Relaxed structures from a DFT study of an N vacancy near the interface of Si3N4 on the polar faces of Al0.25Ga0.75N

They can include metastable forms and reference structures, such as a clean host or a free molecule. Learned potentials proposed many of the starting structures, and made any amorphous part.

A periodic cell (Al40Ga110H42N291Si100, charge +1), relaxed in HSE06:
583
Lattice="11.0371 11.4701 0 -11.9201 11.4701 0 -0.3003 -0.2072 23.7841" pbc="T T T"
H -4.208 10.331 0.028
H 7.295 10.334 0.005
N -1.276 1.217 0.481
N 0.046 6.643 0.531
N -1.712 12.687 0.472
N -0.391 18.108 0.528
N -2.302 4.427 0.683
N -2.732 15.902 0.664
N 0.758 3.537 0.844
N 2.13 8.908 0.842
N -0.91 9.691 0.826
N -7.154 11.097 0.797
N 4.322 11.076 0.756
N -4.917 13.462 0.802
N 6.557 13.461 0.798
N -8.075 14.203 0.841
N 3.4 14.189 0.825
N 0.321 15 0.829
N -5.82 16.509 0.763
N 5.655 16.506 0.769
N -1.346 21.164 0.826
N -3.169 7.384 0.922
N 5.251 8.047 0.909
N -6.228 8.054 0.92
N -3.604 18.855 0.903
N 1.693 20.383 0.852
N 3.106 5.815 0.959
N -4.001 10.432 1.01
N 7.48 10.429 0.991
N -10.274 11.9 0.953
N 1.204 11.893 0.951
N 2.666 17.285 0.957
Ga -3.166 13.983 1.24
Ga -1.334 7.868 1.336
Al -2.221 10.978 1.318
Al 9.258 10.977 1.319
Ga 8.302 13.986 1.255
Ga -1.769 19.341 1.33
Al 0.414 1.691 1.363
Ga -0.524 4.885 1.399
Ga 1.793 7.059 1.374
Al -10.631 10.203 1.426
Al 0.844 10.197 1.42
Ga -5.364 11.76 1.445
Ga 6.107 11.754 1.42
Ga -8.55 12.379 1.445
Ga 2.933 12.366 1.426
Al -0.024 13.156 1.355
Ga -6.22 14.673 1.404
Ga 5.252 14.669 1.399
Ga -0.954 16.35 1.391
Ga -4.075 17.057 1.439
Ga 1.357 18.531 1.376
Ga 2.585 4.107 1.466
Ga -3.642 5.587 1.451
Al 4.768 6.277 1.455
Ga 6.995 8.641 1.534
Ga -7.569 9.342 1.505
Ga 3.907 9.336 1.49
Ga 2.15 15.571 1.454
Al 4.328 17.748 1.457
Ga -4.484 8.643 1.551
N -2.248 10.943 3.235
N 9.23 10.944 3.232
N -3.122 13.995 3.249
N 0.361 1.762 3.275
N -2.684 2.523 3.256
N -0.514 4.853 3.311
N -1.375 7.846 3.295
N 0.863 10.081 3.326
N -0.078 13.232 3.269
N -0.95 16.323 3.304
N -1.813 19.317 3.289
N 0.424 21.555 3.331
N 2.576 4.06 3.409
N -3.651 5.554 3.372
N -6.649 6.335 3.377
N 4.829 6.334 3.373
N 1.733 7.117 3.368
N 6.953 8.619 3.441
N -7.577 9.329 3.428
N 3.9 9.327 3.414
N -5.387 11.683 3.385
N 6.09 11.681 3.365
N -8.424 12.432 3.389
N 3.058 12.429 3.373
N -6.254 14.798 3.359
N 5.224 14.797 3.356
N 2.139 15.53 3.401
N -4.089 17.025 3.361
N 1.296 18.59 3.371
N -4.527 8.62 3.458
Ga -1.379 1.248 3.944
Al 3.041 5.835 3.92
Ga -0.929 9.652 3.931
Ga -10.232 11.923 3.924
Ga 1.251 11.921 3.91
Ga -1.817 12.717 3.937
Ga -4.916 13.491 3.93
Ga 6.559 13.488 3.93
Ga -2.711 15.764 3.946
Al 2.604 17.304 3.92
Ga -1.37 21.125 3.929
Ga 0.803 3.526 3.969
Ga -2.275 4.293 3.957
Ga -0.033 6.613 3.995
Ga -3.146 7.346 3.984
Al -6.259 8.084 4.02
Al 5.219 8.085 4.007
Al 2.141 8.858 3.993
Ga -4.02 10.439 3.977
Ga 7.457 10.441 3.966
Ga -7.131 11.15 4.042
Ga 4.349 11.148 4.03
Ga -8.015 14.232 3.991
Ga 3.467 14.228 3.985
Ga 0.368 14.996 3.96
Al -5.828 16.532 3.971
Al 5.649 16.53 3.978
Ga -0.47 18.084 3.99
Ga -3.586 18.82 3.973
Al 1.7 20.331 4
N 2.993 5.844 5.845
N 2.559 17.316 5.848
N -1.382 1.228 5.894
N 0.771 3.543 5.923
N -2.229 4.298 5.905
N -0.035 6.558 5.944
N -3.145 7.359 5.92
N -6.286 8.13 5.9
N 5.191 8.132 5.885
N -9.315 8.855 5.903
N 2.162 8.852 5.893
N -0.945 9.65 5.883
N -4.055 10.454 5.929
N 7.423 10.458 5.915
N -10.228 11.931 5.896
N 1.254 11.931 5.885
N -1.823 12.696 5.889
N -4.932 13.428 5.901
N 6.548 13.429 5.9
N -8.029 14.22 5.931
N 3.457 14.22 5.926
N 0.336 15.015 5.916
N -2.667 15.77 5.898
N -5.814 16.513 5.856
N 5.666 16.512 5.863
N -0.471 18.031 5.941
N -3.586 18.833 5.91
N -1.385 21.125 5.879
N -7.111 11.13 5.992
N 4.369 11.131 5.979
Ga -2.717 2.496 6.52
Ga 2.564 4.052 6.52
Al -0.5 4.8 6.528
Ga -3.605 5.555 6.505
Ga -6.702 6.319 6.518
Ga 4.767 6.323 6.501
Al 1.717 7.095 6.488
Ga -1.368 7.872 6.537
Ga -4.503 8.641 6.511
Ga 6.972 8.65 6.497
Al -7.585 9.364 6.529
Al 3.891 9.368 6.515
Ga 0.831 10.147 6.541
Ga -2.267 10.916 6.544
Ga 9.209 10.919 6.544
Al -5.373 11.682 6.532
Al 6.106 11.685 6.53
Ga -0.056 13.206 6.547
Ga -3.158 13.965 6.503
Ga -6.255 14.726 6.524
Ga 5.23 14.727 6.535
Ga 2.133 15.521 6.514
Al -0.935 16.273 6.515
Ga -4.048 17.029 6.486
Al 1.284 18.567 6.49
Ga -1.807 19.349 6.526
Ga 0.381 1.736 6.564
Ga -10.65 10.147 6.552
Ga -8.471 12.434 6.565
Ga 3.012 12.434 6.559
N -0.496 4.784 8.424
N -3.653 5.545 8.441
N 1.714 7.093 8.379
N 6.934 8.628 8.44
N -7.562 9.324 8.423
N 3.911 9.329 8.403
N -5.387 11.68 8.44
N 6.092 11.685 8.432
N -3.17 13.96 8.447
N -0.93 16.258 8.415
N -4.101 17.017 8.426
N 1.287 18.567 8.384
N 0.412 1.692 8.535
N -2.722 2.493 8.462
N 2.601 4.003 8.48
N -6.651 6.311 8.479
N 4.812 6.312 8.458
N -1.381 7.904 8.479
N -4.537 8.62 8.457
N -10.641 10.187 8.529
N 0.838 10.188 8.514
N -2.271 10.912 8.499
N 9.206 10.912 8.491
N -8.504 12.463 8.53
N 2.976 12.468 8.52
N -0.031 13.166 8.52
N -6.298 14.742 8.482
N 5.191 14.748 8.494
N 2.175 15.475 8.474
N -1.818 19.384 8.469
Ga -2.286 4.297 9.043
Ga -0.048 6.594 9.03
Ga -3.171 7.348 9.024
Al -6.26 8.084 9.036
Al 5.207 8.087 9.008
Ga -2.727 15.765 8.996
Al -5.836 16.496 9.018
Ga -0.482 18.078 9.005
Ga -3.614 18.835 8.985
Ga -1.397 1.224 9.132
Ga 0.831 3.508 9.132
Al -5.373 5.024 9.058
Ga 3.007 5.811 9.081
Ga -9.333 8.861 9.117
Ga 2.145 8.855 9.102
Ga -4.056 10.4 9.083
Ga 7.425 10.413 9.091
Ga -7.173 11.129 9.063
Ga 4.309 11.132 9.06
Ga -1.835 12.702 9.105
Ga -4.947 13.462 9.084
Ga 6.54 13.461 9.102
Al -8.035 14.222 9.094
Al 3.459 14.221 9.1
Ga 0.411 14.977 9.107
Ga 2.583 17.28 9.084
Ga -0.923 9.684 9.184
Al -10.21 11.917 9.173
Al 1.271 11.919 9.159
Ga -1.375 21.171 9.202
N -3.147 7.365 10.934
N -6.278 8.08 10.928
N 5.182 8.073 10.895
N -2.733 15.755 10.928
N -5.828 16.455 10.906
N -0.462 18.109 10.935
N -3.594 18.847 10.896
N -2.293 4.293 10.969
N -5.355 4.989 10.954
N 2.944 5.833 11.03
N -0.033 6.629 10.954
N 7.425 10.405 11.043
N -7.219 11.04 11.008
N 4.255 11.042 10.997
N -8.037 14.222 10.997
N 3.461 14.225 11
N 2.524 17.306 11.033
N -1.407 1.275 11.067
N 0.805 3.485 11.127
N -9.316 8.812 11.101
N 2.158 8.804 11.072
N -4.054 10.4 11.052
N -10.233 11.906 11.109
N 1.225 11.917 11.08
N -1.862 12.764 11.062
N -4.894 13.441 11.065
N 6.597 13.436 11.073
N 0.387 14.96 11.106
N -0.932 9.742 11.207
N -1.383 21.219 11.224
Ga -0.948 16.319 11.44
Ga -0.524 4.851 11.539
Ga 4.76 6.263 11.535
Ga 6.951 8.601 11.514
Ga -4.09 17.069 11.466
Al -2.687 2.551 11.607
Ga -3.62 5.599 11.598
Ga -6.695 6.26 11.563
Ga -1.393 7.886 11.607
Ga -4.501 8.581 11.571
Al -7.561 9.259 11.608
Al 3.907 9.264 11.585
Ga -5.46 11.623 11.591
Ga 6.019 11.623 11.609
Al -0.088 13.18 11.634
Al -3.154 14.034 11.572
Ga -6.273 14.69 11.608
Ga 5.229 14.679 11.633
Ga -1.838 19.368 11.568
Al 0.344 1.697 11.657
Al 1.653 7.069 11.673
Ga -2.349 11.011 11.728
Ga -8.447 12.429 11.692
Ga 3.021 12.424 11.704
Al 1.232 18.534 11.657
Ga 2.578 4.049 11.769
Ga 2.176 15.518 11.773
Ga -10.579 10.109 11.877
Ga 0.927 10.116 11.858
Ga 9.103 11.033 11.876
H 0.29 1.485 13.237
H -0.222 13.043 13.224
H -8.143 12.59 13.299
H 3.181 12.561 13.279
N -2.5 2.91 13.415
N 4.975 6.084 13.437
N 6.92 8.254 13.397
N 5.618 11.44 13.436
N -5.843 11.458 13.423
N -3.02 14.423 13.416
N -1.136 16.633 13.375
N -3.895 17.187 13.368
N -0.686 5.184 13.471
N -3.404 5.742 13.517
N -6.472 6.097 13.464
N 1.369 7.168 13.544
N -1.508 7.801 13.499
N -4.515 8.265 13.46
N 4.015 8.688 13.543
N 0.956 18.586 13.533
N -1.972 19.224 13.473
N 2.91 4.253 13.65
N -7.462 8.684 13.574
N 8.553 11.468 13.745
N -6.391 14.589 13.707
N 5.149 14.581 13.741
N 2.536 15.735 13.655
N 1.526 9.855 13.82
N -2.921 11.483 13.834
H -0.464 15.977 13.795
Si -2.769 16.055 13.792
H -0.027 4.512 13.888
H 4.249 9.624 13.918
N -10.034 9.757 13.939
H -5.421 14.831 13.923
H 6.125 14.824 13.947
Si -3.612 18.823 13.87
Si -2.329 4.532 13.956
Si -3.099 7.389 14.016
Si -6.007 7.609 14.048
Si 5.43 7.603 14.018
H -7.25 9.612 13.972
Si -0.653 18.267 14.029
Si -0.232 6.829 14.115
Si -7.412 16.102 14.188
Si 4.144 16.099 14.218
H 0.424 2.574 14.325
Si 2.341 8.37 14.31
H 0.006 14.169 14.299
Si 1.915 19.785 14.346
H -2.175 10.988 14.377
Si 7 11.143 14.432
Si -6.389 12.789 14.418
Si -4.554 11.189 14.5
Si 5.219 12.778 14.474
Si 8.437 13.074 14.525
Si -3.112 13.171 14.562
N 0.525 3.327 15.018
N 0.122 14.921 14.994
Si 2.13 3.875 15.113
Si 0.868 10.661 15.105
N -4.703 12.869 15.133
Si 1.774 15.382 15.122
N 6.842 12.799 15.163
Si -10.666 10.444 15.299
H 9.744 10.218 15.388
N 1.066 12.333 15.387
N -0.837 10.735 15.539
N -10.512 12.12 15.517
N -2.278 4.286 15.622
N -2.686 16.141 15.587
N -3.589 18.995 15.613
N 5.63 7.632 15.731
N -3.027 7.861 15.72
N -8.628 14.149 15.69
N 2.943 14.213 15.718
N -1.394 1.758 15.826
N -5.807 7.664 15.76
N 6.646 10.109 15.757
N -4.916 10.182 15.802
N -7.307 11.905 15.768
N 4.234 11.932 15.778
N -1.864 13.43 15.775
N -0.826 18.051 15.762
N -0.401 6.787 15.867
N -7.256 16.249 15.92
N -1.346 21.935 15.918
Si -0.882 3.4 16.042
N -8.69 8.053 16.041
N 2.762 8.072 16.005
Si -1.263 15.018 16.009
H -3.543 15.727 15.963
N 4.308 16.288 15.955
Si 2.595 12.652 16.148
H -2.405 5.082 16.229
N 1.923 5.235 16.235
Si -0.562 12.356 16.151
Si -8.956 12.593 16.163
Si -0.155 0.75 16.333
Si 7.031 8.49 16.261
Si -4.454 8.593 16.299
N 1.577 16.727 16.262
Si -2.453 17.926 16.256
Si -1.675 7.597 16.747
Si 4.331 7.93 16.731
N 1.265 10.077 16.743
Si 5.313 10.833 16.746
Si -7.115 7.939 16.755
Si -6.234 10.863 16.793
Si -7.445 14.763 16.811
Si 4.126 14.794 16.843
N -10.264 9.922 16.924
H -5.553 13.487 16.909
H 5.999 13.494 16.894
Si 3.42 5.372 17.035
Si 0.471 5.739 16.998
Si 0.141 17.245 16.989
Si -0.386 10.255 17.15
Si 3.067 16.853 17.071
Si 2.492 9.196 17.424
N -7.251 9.57 17.424
N 4.244 9.574 17.362
N -0.422 4.198 17.47
N -0.836 15.727 17.464
Si -8.962 9.126 17.552
N -6.268 13.813 17.562
N 5.289 13.81 17.564
H -4.67 6.085 17.706
H -5.111 17.502 17.741
Si -0.76 21.605 17.651
N -1.184 8.95 17.774
N -9.308 12.8 17.819
N 2.168 12.836 17.795
N -2.074 6.451 17.948
N 4.039 6.685 17.923
N -0.604 11.846 17.861
N -2.546 17.933 17.917
N -0.075 0.388 18.034
N 3.472 3.987 18.038
N 7.134 8.738 17.976
N -4.406 8.784 18.015
N -5.102 11.596 18.038
N 6.444 11.564 18.012
N 3.625 18.186 17.966
N 3.099 15.467 18.069
H 1.632 12.093 18.213
H -9.795 12.055 18.291
N 0.603 6.751 18.426
N 0.191 18.344 18.353
H 8.262 13.645 18.585
Si -3.548 6.025 18.657
Si 7.414 10.34 18.707
Si -4.118 10.378 18.735
Si -3.988 17.473 18.699
Si -9.249 14.195 18.804
Si 2.241 14.211 18.802
Si -1.43 3.921 18.91
Si -1.816 15.398 18.93
N -1.863 2.247 19.022
Si 5.511 12.74 18.987
Si -6.042 12.758 19.009
H -3.253 13.703 18.979
N -2.242 13.728 19.007
Si -1.317 18.078 19.113
N -3.128 4.463 19.203
Si -0.904 6.531 19.228
N 2.111 8.857 19.162
N -3.542 15.913 19.22
N -9.402 8.883 19.303
Si -1.552 12.182 19.294
Si -1.133 0.758 19.373
N -2.504 10.701 19.35
N 9.011 10.699 19.382
Si -1.368 9.319 19.479
Si 4.274 6.289 19.645
Si -4.978 8.145 19.582
Si 6.526 8.132 19.551
Si 3.839 17.767 19.689
Si -1.638 20.935 19.686
N 1.314 3.037 19.841
Si 1.607 7.276 19.766
N -6.942 11.408 19.837
N 4.564 11.429 19.793
N 0.839 14.52 19.806
Si 1.152 18.754 19.829
N -0.541 4.995 19.932
N -0.941 16.558 19.873
N -8.081 13.771 19.97
N 3.343 13.79 20.019
N -6.484 16.391 20.009
N 4.98 16.395 20.038
N 2.569 5.872 20.113
N -3.978 6.886 20.112
N -6.586 7.948 20.142
N 4.917 7.929 20.083
N 6.667 9.757 20.144
N 2.109 17.34 20.103
N -4.374 18.365 20.117
N -1.974 19.335 20.053
N -1.577 7.796 20.163
N -4.831 9.772 20.184
N -5.51 13.968 20.209
N 5.956 13.971 20.204
Si -4.372 4.075 20.297
Si -4.809 15.537 20.304
N -0.016 9.909 20.415
Si 1.731 10.072 20.406
N -9.766 11.799 20.398
N 1.713 11.797 20.352
Si 1.131 4.673 20.469
Si 0.693 16.149 20.461
Si 4.807 9.757 20.625
Si -9.725 10.083 20.59
Si 3.348 12.212 20.649
Si 4.456 14.847 20.612
Si -7.017 14.858 20.607
Si -6.671 9.762 20.692
Si -8.132 12.226 20.678
Si 1.143 1.621 20.933
H -0.37 10.713 20.947
Si 0.702 13.079 20.903
N -0.421 21.372 20.867
N -0.483 0.974 21.047
N -0.913 12.406 21.013
Si -2.775 7.397 21.322
H 0.156 8.233 21.331
Si -3.153 18.903 21.28
H -0.732 22.22 21.344
N 0.703 7.375 21.384
N 0.269 18.825 21.42
H -0.213 19.728 21.449
N 3.169 9.901 21.489
N -8.297 9.9 21.607
Si 7.296 10.124 21.742
Si -4.187 10.117 21.776
N -4.124 4.335 22.035
N -3.527 11.774 22.014
N 7.94 11.786 22.005
N -4.563 15.811 22.031
N 8.294 8.809 22.126
N 0.782 4.847 22.181
N -1.927 6.05 22.211
N -3.251 8.769 22.179
N 5.561 10.155 22.227
N 0.331 16.298 22.168
N -2.35 17.533 22.176
N -5.908 10.184 22.279
H 7.121 12.333 22.289
N -7.827 12.438 22.349
N 3.647 12.413 22.326
N -7.402 15.135 22.26
N 4.085 15.12 22.271
Si -1.669 1.291 22.415
N 1.685 2.323 22.411
N -1.363 3.063 22.399
H -6.007 6.148 22.4
H 5.479 6.154 22.387
H -4.331 12.312 22.352
Si -2.091 12.739 22.386
N 1.242 13.777 22.386
N -1.801 14.523 22.368
Si -0.161 6.256 22.491
Si -0.594 17.711 22.496
Si -2.517 4.428 22.695
Si -2.949 15.901 22.677
Si 4.078 10.831 22.791
Si -7.384 10.862 22.843
Si -6.148 16.237 22.796
Si 5.33 16.228 22.8
Si 0.378 3.373 22.907
Si -8.484 13.907 22.908
Si 2.998 13.886 22.888
Si -0.06 14.823 22.891
H 1.895 8.686 23.606
H -1.265 9.463 23.589
H 1.469 20.167 23.617
H -1.69 20.94 23.588
H -3.524 7.335 23.697
H -6.501 7.896 23.685
H 4.975 7.886 23.674
H -3.951 18.788 23.676
